DFT (r2SCAN) predicts that GdB9 (P-3m1) has an average volume per atom of 10.4 Å3/atom.